PBEsol gives monoclinic Au2CuSn4 in #12 a mean atomic volume of 22.3 Å³ per atom.
r²SCAN gives neutral W on the Zr site in monoclinic BaZrWN4 in #11 (28-atom supercell, referenced to the pure elements) a defect formation enthalpy ΔH_f of 5.18 eV.
LDA predicts that the (010) surface of Ti2PtAl3 in Cmmm (12.0 Å film) has an electronic density of states near the Fermi level (within about 0.2 eV) of 0.870 states/eV per atom.
PBEsol predicts that monoclinic RbHgSbSe3 in #14 has a ΔH_f of -0.53 eV/atom.